## a Ge dangling bond (backed by two Si and one Ge) near the interface of SiO2 on relaxed Si0.5Ge0.5(001), 0.5 Å into the Si0.5Ge0.5 from interface 2, total charge 0, reaction: Ge• + H2 → Ge-H + H
HSE06 results
remark: one path at one site in one model; this method missed its lab check
total-energy change from separated reactants to separated products: 1.36 eV